Simulation summary

Crystal & Space group & Case & Theory & Remark & Result \\
\hline
SrRhPdBi$_2$ & P2$_1$/m & (001) surface plane, terminated by half a layer of Sr over Bi and, on the other side, terminated by half a layer of Sr over Pd & r2SCAN+rVV10 & - & average surface energy of the two slab faces 1.02 J m⁻²; directionally averaged mean tensile surface stress f -0.2 N/m \\
La$_2$MgGeO$_6$ & R-3 & Sb at the Ge position & DFT-HSE06 & - & (+1/−1) CTL above the VBM 4.74 eV; (+1/−1) CTL below the CBM 1.26 eV; (−1/−2) CTL above the VBM 5.82 eV; (−1/−2) CTL below the CBM 0.17 eV; (−2/−3) CTL above the VBM 5.90 eV; (−2/−3) CTL below the CBM 0.10 eV \\
pre-perovskite PbTiO3 & I4/m & Pb vacancy, in the growth that favours it most & r2SCAN with HSE06 band edges & further charges may be stable & midgap formation energy 1.32 eV \\
TiWO$_4$ & P2/m & (001) surface plane, terminated by O over Ti, O, O, Ti, O, O and W, from the bulk band edges & r2SCAN+U & - & E$_{vac}$ − E$_{VBM}$ 6.04 eV \\
double perovskite Sr$_2$GdRuO$_6$ & - & (010) surface plane, terminated by O over O and Sr & DFT-r2SCAN & - & Δz of surface O (positive away from the slab center) -0.36 Å \\
RbKS & Pnma & K interstitial, in the growth limit that most favours this defect & r2SCAN+rVV10 with HSE06 band edges & - & midgap formation energy 0.40 eV \\
antiperovskite Fe$_3$SnC & Pm-3m & (100) surface plane, terminated by FeSn over Fe$_2$C and, on the other side, terminated by Fe$_2$C over FeSn & DFT-r2SCAN & - & average surface energy of the two slab faces 1.29 J m⁻²; directionally averaged mean tensile surface stress f 1.8 N/m \\
Y$_2$ScN$_3$ & Immm & (010) surface plane, terminated by Y$_2$ScN$_3$ over Y$_2$ScN$_3$ & DFT-r2SCAN & - & average surface stress (f$_{xx}$ + f$_{yy}$)/2 (positive in tension) 2.6 N/m \\
chalcopyrite ZnGeP2 & I-42d & self-trapped hole & DFT-r2SCAN & no self-trapped carrier was found & E$_{ST}$ 0.00 eV \\
ErMg$_2$ Laves phase & - & (10-11) surface plane, terminated by Er over ErMg & DFT-r2SCAN & - & WF 3.32 eV \\
Sr$_3$Zn$_4$Ge$_4$ & Immm & (100) surface plane, terminated by Sr$_3$Zn$_4$Ge$_4$ over Sr$_3$Zn$_4$Ge$_4$ & DFT-r2SCAN & - & WF 3.54 eV \\
silver bismuth sulphide (AgBiS$_2$) & R-3m & (01-12) surface plane, terminated by half a layer of S over AgBi, from the bulk band edges & DFT-r2SCAN & - & electron affinity (EA) 4.54 eV \\
Cs$_3$In$_2$Br$_9$ & P6$_3$/mmc & (10-10) surface plane, terminated by half a layer of Cs over Br, from the bulk band edges & DFT-HSE06 & - & E$_{vac}$ − E$_{VBM}$ 6.83 eV \\
Ag$_2$MgGeO$_4$ & I-4 & (100) surface plane, terminated by O over O and Ag$_2$MgGe, from the bulk band edges & DFT-HSE06 & - & E$_{vac}$ − E$_{VBM}$ 7.54 eV \\
GaAl2As3 & Cc & interstitial H & DFT-HSE06 & - & (+1/−1) CTL above the VBM 0.95 eV; (+1/−1) CTL below the CBM 1.12 eV \\
β-lithium metatitanate & - & (001) surface plane, terminated by half a layer of Li over 3 O, from the bulk band edges & DFT-r2SCAN & - & electron affinity (EA) 0.72 eV \\
scheelite calcium wolframate & - & antisite W on the Ca sublattice & r2SCAN with HSE06 band edges & - & no. of unpaired e⁻ (charge +4) 0.00; no. of unpaired e⁻ (charge +3) 1; no. of unpaired e⁻ (charge +2) 2; no. of unpaired e⁻ (charge +1) 1; no. of unpaired e⁻ (charge 0) 0.00; no. of unpaired e⁻ (charge -1) 1 \\
Y2Te3 & R-3m & I on Te's site, site 6c at 0 0 0.22, in the growth that favours it most & r2SCAN+rVV10 with HSE06 band edges & further charges may be stable & charge-state +1 formation energy (E$_F$ at the VB maximum) -0.50 eV; charge-state 0 formation energy (E$_F$ at the VB maximum) 0.98 eV \\
calcium zinc oxysulfide (CaZnOS) & P6$_3$mc & N at the S position & DFT-HSE06 & - & (0/−1) CTL above the VBM 1.15 eV; (0/−1) CTL below the CBM 2.89 eV \\
Rb2ThF6 & P-62m & interstitial H & r2SCAN with HSE06 band edges & - & (+1/−1) CTL above the VBM 5.93 eV; (+1/−1) CTL below the CBM 2.80 eV \\
YScO2Se & P21/m & N on Se's site & DFT-HSE06 & further charges may be stable & (+2/+1) CTL above the VBM 0.33 eV; (+2/+1) CTL below the CBM 2.91 eV; (+1/−1) CTL above the VBM 1.07 eV; (+1/−1) CTL below the CBM 2.18 eV \\
Cd$_{0.938}$Pb$_{0.062}$S & P6$_3$mc & random substitutional alloy & r2SCAN+rVV10 & - & V/N 25.5 A^3/atom \\
Bi2Ti4O11 & C2/c & N on O's site, site 8f at 0.18 0.26 0.72 & r2SCAN with HSE06 band edges & - & ZPL energy for electron capture by the 0 charge state 2.41 eV; Franck–Condon shift for electron capture at charge 0 0.95 eV; average phonon energy ⟨ħω⟩ for electron trapping at a defect of charge 0 49 meV; lower limit of the Huang-Rhys parameter for electron capture at q = 0 19.2; classical electron capture barrier ΔE$_b$ (initial charge 0) 0.56 eV; emission peak energy for radiative electron capture in charge state 0 1.46 eV \\
SnSiSe$_3$ & P-31m & - & r2SCAN+rVV10 & - & vertical distance between the top and bottom atoms of a layer 3.67 Å; strain ε of the layer when freed from the bulk 0.0 %; interlayer distance in the bulk crystal 6.76 Å; minimum interlayer atom–atom distance 3.76 Å \\